Simulation summary

Calculations on LaBiI2F in P3m1 with DFT (r2SCAN) yield a cell volume per atom of 34.8 Å3/atom.